Simulation summary

At the GGA-PBEsol level, barium strontium hafnium oxide (BaSrHf2O6) (Fm-3m, No. 225) shows a conduction-band effective mass of 0.45 m_e.
According to r2SCANh, Mg3Sb2 (P-3m1) (on the lattice of Mg3Bi2) has a computed direct band gap of 1.854 eV.
At the GGA-PBEsol level, lead tin telluride (Pb4SnTe5) (C2/m, No. 12) shows a volume of 33.0 A^3/atom.
According to MACE-MPA-0+D3(BJ) (machine-learned potential), fergusonite yttrium niobate (-0.8% strain applied along the [100] axis) has a total energy per atom referenced to zero strain of 0.394 meV per atom and a uniaxial stress σ (positive in tension) of -1.276 GPa.
According to PW91, silver antimony telluride (R-3m, No. 166) has a near-Fermi-level density of states (DOS, window half-width ≈ 0.2 eV) of 0.271 states/eV per atom and an average Fermi velocity of 7.168 10⁵ m/s.
According to GGA-PBE, lithium hexafluoroplatinate(IV) (P42/mnm, No. 136) ((001) plane strained biaxially by +1%) (remark: doubtful) has a hole effective mass (harmonic mean over directions) of 7.725 m_e.
At the B3LYP level, tetragonal zircon bismuth vanadate (I41/amd, No. 141) (+2.4% strain applied along the [110] axis) shows a computed energy gap of 4.17 eV.
At the r2SCAN meta-GGA level, the Fe-Co-Pt compound Fe2CoPt (Amm2, No. 38) (+3% strain along [001], no Poisson relaxation) shows a near-Fermi-level density of states (DOS, window half-width ≈ 0.4 eV) of 0.770 states/eV per atom, a spin polarization ratio near the Fermi energy of -67.55 % and a maximum local spin moment of 3.219 μB.
When unstrained TlBr (cubic, Pm-3m) is measured, the electron mass is 0.5 m_e (polaron). At the GGA-PBEsol level, CsCl-type TlBr (Pm-3m) (on the lattice of TlI) shows a conduction-band effective mass of 0.23 m_e.
According to GGA-PBEsol, Cr4ZrMo3N8 (Cm) (-2.4% uniaxial strain along [010]) has a volume of 9.0 A^3/atom.
According to SCAN, yttrium hafnium tantalum oxide (YHf2TaO8) (I-4, No. 82) has a hole effective mass (harmonic mean over directions) of 1.871 m_e.
According to PET-MAD-S 1.6 (machine-learned potential), PbBe2Ge2 (P4/nmm) has an E_form of 0.31 eV/atom.